tetragonal Zr8Cu2GaPd in No. 89 was studied in WC (remark: doubtful: it includes the strain energy of another functional's geometry), where its ΔH_mix relative to Zr4CuGa (I422) and Zr4CuPd (I422) equals 16.40 meV/atom.